CH3C(C)CH* on Ni(111) | optB88-vdW//rev-vdW-DF2 (remark: the same calculation in rev-vdW-DF2 missed its lab check) | formation energy relative to CH4(g) and H2(g) 4.00 eV
native cobalt oxide, modelled as wurtzite CoO(0001) with 5.7 bridging OH/nm², reaction O-H* + Hf(NMe2)4 → O-Hf(NMe2)3* + HNMe2 (Hf(NMe2)4 = tetrakis(dimethylamido)hafnium) at a full inhibitor layer of acetic acid (bound by AcOH + OH* → C2H3O2* + H2O; 5.7 per nm²), less one molecule per cell,, 1.40 nm² supercell, gas pressure 10 Pa | transition-state theory on r2SCAN+rVV10 (remark: not checked against measurements; with estimated vibrations) | log10 of the site-normalised net rate (s⁻¹) at 150 °C, parallel reactions not considered -12.9 | log10 of the site-normalised net rate (s⁻¹) at 250 °C, parallel reactions not considered -11.9 | log10 of the site-normalised net rate (s⁻¹) at 350 °C, parallel reactions not considered -11.1